Calculated properties

amorphous SiO2 with 4.1 OH per nm², reaction O-H* + Mo(NtBu)2(NMe2)2 → O-Mo(NtBu)2(NMe2)* + HNMe2 (Mo(NtBu)2(NMe2)2 = bis(tert-butylimido)bis(dimethylamido)molybdenum) at a full inhibitor layer of bis(dimethylamino)dimethylsilane (bound by SiMe2(NMe2)2 + H* → SiC4H12N* + C2H7N; 2.1 per nm²), 1.45 nm² cell by r2SCAN+rVV10 (remark: not checked against measurements; from a constrained structure, not a true saddle; one patch of a glass that a learned potential made; the slab has a lower form) => transition-state energy relative to the separated reactants 0.04 eV, activation barrier relative to the adsorbed state 0.83 eV